Calculations on ordered Cd0.2Hg0.8S [I-4m2, tetragonal] with PET-OMat-S (machine-learned potential) (remark: without LO-TO splitting) yield a highest Γ-point phonon frequency of 257 1/cm.
Calculations on SnPbBa2O6 [P4/mmm, tetragonal] with SevenNet-0 (machine-learned potential) yield a single-crystal elastic constant C44 of 62.76 GPa.
Calculations on Mg3SnSe2Te2 [Pmmm] (+1.5% uniaxial strain along [001]) with PET-OMAD-S (machine-learned potential) yield a mean atomic volume of 24.7 A^3/atom.
Calculations on TaNbC2 [P-6] with r2SCAN+rVV10+SOC yield a mean atomic volume of 12.1 A^3/atom.
Calculations on SrHfO3 [Pnma] (+1.2% biaxial strain in the (001) plane) with PET-OMat-S (machine-learned potential) yield an E_strain of 3.509 meV atom⁻¹ and an average in-plane normal stress (+ tensile, − compressive) of 3.316 GPa.
Calculations on CrZrN2 [P4/mmm, tetragonal] (+1.5% biaxial strain parallel to (001)) with PET-OMat-S (machine-learned potential) yield a mean atomic volume of 11.2 A^3/atom.
Calculations on ordered PbHf0.5Zr0.5O3 [P4/mmm, tetragonal] with DFT-PBE (remark: doubtful) yield an electron effective mass of 0.26 m_e.
With DFT-PBEsol, we obtain for theta-Al2O3 [C2/m, monoclinic] a minimum first-shell coordination distance d_min of O of 1.769 Å and a largest O–ligand distance in the first coordination shell of 2.005 Å.
When unstrained GaInO3 (β-Ga2O3 type, C2/m) is measured, the band gap is 3.3 eV (approximate). With GLLB-SC, we obtain for GaInO3 [R32, rhombohedral] (-2.25% biaxial strain parallel to (10-10)) a theoretical smallest direct gap of 3.440 eV.
With DFT-PBE, we obtain for In6PAs3Sb2 [P3m1, trigonal] (-2.4% biaxial strain parallel to (0001)) a length of lattice vector a of 3.967 Å, a cell length c of 21.63 Å, a density of 6.695 g/cm^3, an avg. NN distance r_NN of 2.842 Å and a strain component in the direction normal to (0001) of 2.716 %.
With DFT-PBE, we obtain for GaVCSn [P3m1, trigonal] a density of 5.932 g/cm^3, an avg. NN distance r_NN of 2.102 Å, a length of lattice vector a of 3.320 Å, a cell length c of 7.372 Å and a mean distance between the tin site and the 4 closest atoms of 2.878 Å.
With DFT-PBEsol, we obtain for Sn2Cu3Ag3 [Pmm2, orthorhombic] (under 10 GPa) a mean atomic volume of 15.0 A^3/atom.